Calculated properties

r2SCAN on r2SCAN+rVV10 geometries run on bare amorphous HfO2, surface O atom (bonded to H and 2 Hf; donating an H bond to O; 0.5 Å below the adsorbate-free surface's top heavy atom) beside reacted acetic acid (split into C2H3O2 (on Hf) and H (on O)), coverage 0.84 per nm² (remark: one small patch, and a learned potential made the glass; other products may be lower) finished: ground-state partial charge on O from Bader analysis = -1.36 e, Bader atomic charge q(O) in the core-hole final state, hole charge counted = -0.81 e